Q: What does r²SCAN give for NaNbO2F2 (space group Pc)?
A: The calculated band gap is 3.6 eV.

Task: estimate the r²SCAN result for NeCaF2 (space group Fm-3m).
Answer: calculated Eg^dir 9.13 eV